Calculated properties

DFT (PBEsol) gives Cu2ZnI4 [No. 121] an average volume per atom of 29.8 Å³/atom.